DFT results

According to rev-vdW-DF2, a neutral Ti-on-Nb antisite in HfTi4NbN6 (P4mm) (48-atom cell, from the pure elements) (remark: doubtful: it includes the strain energy of another functional's geometry) has a formation energy of -1.61 eV.
According to r2SCAN+SOC, Pd5InGe (P4/mmm, #123) has a density of states within about 0.4 eV of the Fermi level of 0.357 states/eV per atom.
At the MACE-MPA-0 (machine-learned potential) level, TaNbSe8 (P422) shows a volume of 23.1 Å³ per atom.
According to HISS, the (100) surface of CeNi2Si2 (I4/mmm) (4.0 Å film) has a work function of 3.90 eV.
At the DFT-r2SCAN level, MnCo2 (010) (Cmcm, #63) (19.0 Å thick film) shows a density of states within about 0.2 eV of the Fermi level of 0.992 states/eV per atom, a spin polarisation near the Fermi level of -52.84 % and a largest spin moment on one atom of 3.278 μB.
At the DFT-PBEsol level, a (10-10)-oriented film of Ba7Sr4Ca (film thickness ~12 Å, plane indexed on the ordered lattice, Eu replacing the outermost Ba atoms) shows a magnetic moment of 1.32 μB per atom.
At the DFT-r2SCAN level, CsBi2F7 (100) (Cmmm, #65) (14.5 Å thick film) shows a calculated smallest direct gap of 4.129 eV.
According to DFT-PBEsol, a neutral Te monovacancy (5-fold site) in Hf2InTe4 (P2/m, #10) (28-atom supercell, referenced to the pure elements) has a formation energy of 2.01 eV.
At the DFT-HSE06 level, a (100)-oriented film of CdCoOS (film thickness ~11 Å, plane indexed on the ordered lattice, Zn replacing the outermost Cd atoms) (remark: doubtful) shows an electron affinity of 5.09 eV.
According to DFT-r2SCAN, ZrCu3 (0001) (P6_3/mmc, #194) (10.4 Å thick film) has a work function of 4.24 eV.
According to PBEsol+SOC, a neutral Na monovacancy in NaCeSe2 (R-3m, #166) (28 atoms per supercell) (remark: doubtful: the moment doesn't fit the electron count, so bands are partly filled on this k-mesh) has a net spin moment of the cell of 5.622 μB, a largest spin moment on one atom of 0.805 μB and a largest orbital moment on one atom, in size of 0.785 μB.
According to DFT (LDA), BaNiGe (100) (Pnma, #62) (8.8 Å thick film) has a calculated band gap of 0.00 eV.
At the HSE06+D3 level, a 2D sheet of WSTe (R3m, #160) (2-layer-thick film) shows a cleavage energy of 0.38 J/m².
According to DFT-r2SCAN, Pb2SiGe7 (Imm2) has a density of 6.136 g/cm³, a mean distance to the nearest neighbour of 2.489 Å, a lattice constant a of 4.150 Å, a lattice constant b of 20.99 Å, a lattice constant c of 5.909 Å and a mean distance from Si to its 4 nearest neighbours of 2.447 Å.
At the DFT-HSE06 level, the (110) surface of Gd2AgZn (P4/mmm) (5.1 Å film) shows a work function of 3.30 eV.
At the DFT-PBEsol level, CaLaSi2 (001) (Cmcm, #63) (9.8 Å thick film) shows a work function of 3.86 eV.
At the r2SCAN+SOC level, neutral antisite Mo on the W sublattice in NbWMo2 (P4/mmm, #123) (32-atom supercell, referenced to the pure elements) (remark: doubtful: it includes the strain energy of another functional's geometry) shows a formation energy of 0.04 eV.
At the DFT-r2SCAN level, MnFe8 (100) (I4/mmm, #139) (8.4 Å thick film) (remark: doubtful: it includes the strain energy of another functional's geometry) shows a surface energy of 2.51 J/m².
According to optB88-vdW, Ta replacing vanadium in ZrV2B2 (I4/mmm, #139) (substitution level 1/10) (remark: doubtful: it includes the strain energy of another functional's geometry) has a substitution energy of 0.64 eV.
At the DFT-HSE06 level, MgCu3Ga2 (P6_3/mmc, #194) (remark: doubtful: it includes the strain energy of another functional's geometry) shows a formation energy of -0.14 eV per atom.
At the DD-RSH-CAM level, Mg2CdZn3O6 (Pm) shows a calculated widest gap near the Fermi level of 4.109 eV and a calculated gap between filled and empty levels of 4.109 eV.
At the OFR2 level, a neutral Y monovacancy in InYAl2N4 (P3m1, #156) ((0001) biaxial strain ε = +3% (indexed on the ordered crystal's axes), 32 atoms per cell) shows a calculated gap between filled and empty levels of 0.000 eV.
According to DFT (LDA), a neutral Sb monovacancy in Au5AgSb (P4/mmm, #123) (28 atoms per supercell) has a density of states within about 0.4 eV of the Fermi level of 0.363 states/eV per atom.
According to r2SCAN+rVV10, Zn4TeSe3 (I4mm, #107) has a formation energy of -0.57 eV per atom.
According to DFT-HSE06, the (110) surface of NbNi (P4/mmm) (7.6 Å film) (remark: doubtful: it includes the strain energy of another functional's geometry) has a surface energy of 2.42 J/m².
According to r2SCAN+D3(BJ), a 2D sheet of InTe (R-3m, #166) (1-layer-thick film) has an ionization energy of 5.64 eV.
At the SCAN+rVV10 level, MnCrIr6 (P-6m2, #187) shows a density of states within about 0.4 eV of the Fermi level of 0.719 states/eV per atom, a spin polarisation near the Fermi level of 48.90 %, a largest spin moment on one atom of 2.940 μB and an energy of mixing from CrIr3 and MnIr3 in the P63/mmc structure of -5.284 meV/atom.
At the DFT-r2SCAN level, NbRhNi (100) (Amm2, #38) (5.8 Å thick film) shows a work function of 4.36 eV.
At the LAK level, Pb8Se3S5 (P2/m) (remark: doubtful) shows a hole mass (harmonic mean over directions) of 0.200 m_e.
At the DFT-HSE06 level, Bi replacing Ge in Pt2Ge (I4/mmm, #139) (substitution level 1/8) shows a substitution energy of 1.72 eV.
According to DFT-r2SCAN, InCdTiCl6 (11-20) (P312, #149) (9.9 Å thick film) has an ionization energy of 5.39 eV.
At the HSE03 level, Y3MnAl3Si2 (10-10) (P-62m, #189) (11.8 Å thick film) (remark: not the ground state) shows a calculated band gap of 0.00 eV.